At the PBEsol level, ZrNiP (P63/mmc) shows a density of states within about 0.2 eV of the Fermi level of 0.574 states/eV per atom, a Drude plasma energy (mean over directions) of 4.112 eV, a Drude plasma energy (in the basal plane) of 3.794 eV, a Drude plasma energy (along c) of 4.685 eV, a resistivity times mean free path, ρλ (mean over directions) of 11.68 10⁻¹⁶ Ω m² and a resistivity times mean free path, ρλ (in the basal plane) of 13.24 10⁻¹⁶ Ω m².
At the PBEsol level, ScY5N4 (C2/m) shows a formation energy of -1.48 eV/atom.
At the HSE06 level, InAlSc2O6 (P2_1/c) shows a highest zone-centre vibration of the computed cell of 712.5 cm⁻¹.
At the PBEsol level, ZrTi3N2 (Amm2) (remark: without LO-TO splitting) shows a highest zone-center phonon frequency of 621 cm-1.
At the PET-OMat-S (machine-learned potential) level, Ge3C (R-3m) shows a bulk modulus of 82 GPa.
At the PBEsol level, NiHfC (P-62m) (remark: doubtful) shows a resistivity from phonons at 300 K (in the basal plane) of 128.8 μΩ cm, a resistivity from phonons at 300 K (along c) of 57.23 μΩ cm, an electron-phonon coupling constant λ of 0.181 and an electrons' mean free path at 300 K of 8.039 nm.
At the PET-OMat-S (machine-learned potential) level, VZnAg2Te4 (I-4) (remark: without LO-TO splitting) shows a highest zone-center phonon frequency of 263 cm-1.
According to SevenNet-0 (machine-learned potential), aluminium monoxycarbide (I-42d) (remark: without LO-TO splitting) has a highest zone-center phonon frequency of 801 cm-1.